Simulation summary

Q: What does r2SCAN+rVV10 give for the reaction Si-O + H2S → Si-SH + H-O of one molecule with one Si-O bond in amorphous SiOCN with 11% H (modelled as Si40O40N18C10H14) (at one 1.63 Å bond picked for a low transition state, with the attacked Si bonded to 4 O, and the leaving O to 2 Si at an angle of 156° to the bond, with the molecule beside it, before it reacts) (remark: the glass is a bond-switching model)?
A: The distance between the attacked Si and the leaving O is 1.62 angstrom, the Si···S separation of the attacked centre and the guest molecule's S is 4.46 angstrom, the distance of the transferred hydrogen atom from the molecule's sulfur atom is 1.34 angstrom and the distance between the leaving O and the transferred H is 3.17 angstrom.

Q: What does ωB97M-V/SMD//B3LYP-D4 with no outer waters give for the aqueous conversion of [Ce(C2O4)3(H2O)2]³⁻ (distorted dodecahedral, doublet, ligand bound by 6 carboxyl O) to [Ce(C2O4)3(H2O)3]³⁻ (capped square antiprismatic, doublet, ligand bound by 6 carboxyl O) (balanced by liquid water; ligand, in any protonation state: oxalate) (remark: not checked against measurements)?
A: The ΔG°(25 °C) is 14.5 kJ/mol.

Task: estimate the PW6B95-D3(BJ)//ωB97X-D3(BJ) result for the gas-phase formation of MoOCl2F2 and HCl from MoOCl3F and HF by protonolysis (remark: the same calculation in ωB97M-V missed its lab check on transition metals' reaction enthalpies).
Answer: ΔH_rxn at 298 K -13.2 kJ/mol

Q: What does DD-RSH-CAM give for Re_Zn in ordered inverse spinel O4SnZn2 (P4_122) (substitutional site 4a, coordination number 6 with O ligands, mean bond length at the site 2.13 Å) (remark: the carriers may be the host's own; a charge may not be stable; a further charge may be stable)?
A: The highest thermodynamically stable charge state is 5 e.

Task: estimate the r²SCAN result for an O atom (bonded to 4 In; 3.99 Å from the defect) at interstitial H (charge -1; as a hydroxyl; nearest metals In at 2.6 Å, In at 2.7 Å, In at 2.9 Å, In at 3.2 Å and In at 3.2 Å) in In2O3 in the amorphous state (remark: not checked against measurements; a learned potential made the glass; metals trap two of the electrons, and in HSE06 such forms are almost never as stable as charge +1; includes a lasting rearrangement of the glass; without the cell's charged background, about 0.2 eV higher per unit of positive charge; with the core hole its sign may differ).
Answer: initial-state O 1s core-level shift (CLS) from the mean O binding energy in the defect-free film 0.35 eV and initial-state contribution to the O 1s binding energy shift, referenced to the same atom with no defect present 0.19 eV

Task: estimate the detailed balance with unit sticking on RPBE//rev-vdW-DF2 result for SiBr2 adsorbed on Sc/Si-terminated ScSi(010) (axes c < a < b) (remark: the same calculation in rev-vdW-DF2 missed its lab check on binding energies).
Answer: log10 of the thermal desorption rate constant k_des in s⁻¹ at 200 °C -9.8, log10 of the thermal desorption rate constant k_des in s⁻¹ at 300 °C -5.3 and log10 of the thermal desorption rate constant k_des in s⁻¹ at 400 °C -2.1

Q: What does r2SCAN+rVV10 give for the etch step Br2(g) → Br (on a further Ge and a further Ge) + Br (on the site's own Ge), with the surface's Ge-Ge parted, and Ge-F formed (the first reaction of Br2 near the Ge-Ge back bond of (*Ge)2GeF2; once the site has reacted with 1 F2) on F/Ge(100)-(2×1) with F-Ge-Ge-F dimers (1.28 nm² slab model) (remark: so low a frequency is only rough)?
A: The TS imaginary frequency (lower bound) is 89 cm^-1.

Task: estimate the PBEsol ΔSCF on HSE06 geometries result for a Si atom (bonded to 2 O at 1.64 Å, 1 N at 1.68 Å and 1 Si at 2.29 Å; bonded to the added N; 0.6 Å into the Si from the interface) at a regular Si-Si bond with added NH (charge 0; 1.2 Å into the Si from the interface) in a stack of SiO2 on (001) silicon (model 3) (remark: atoms' shifts narrowly missed their lab check; one small model of the interface; the frozen core made Si's shifts 12% too large in test molecules).
Answer: defect-induced shift in the Si 2p binding energy of the same atom 0.29 eV, contribution of initial-state effects to the silicon 2p XPS shift compared with the same atom without the defect -0.07 eV and final-state term of ΔE_B(Si 2p) relative to the same atom in the defect-free model 0.36 eV